Simulation summary

compound & system & method & remark & log10 of the association constant at 25 °C \\
\hline
the aqueous equilibrium [Ni(H2O)6]²⁺ + C2H4NO2⁻ ⇌ [Ni(C2H4NO2)(H2O)4]⁺ + 2 H2O & ligand, in any protonation state: glycinate & ωB97M-V/C-PCM//B3LYP-D4 with no outer waters & the same calculation in ωB97M-V/SMD missed its lab check & 20.0 \\
[In(HO2)2(H2O)4]⁺(aq) + HO2⁻(aq) ⇌ [In(HO2)3(H2O)3](aq) + H2O & ligand, in any protonation state: peroxide & r2SCAN-D4/SMD//B3LYP-D4 with 12 explicit outer waters & the same calculation in ωB97M-V/SMD missed its lab check; the method's mean absolute error on like measurements is 1.9 log units; a structure keeps a stray imaginary mode & 3.0 \\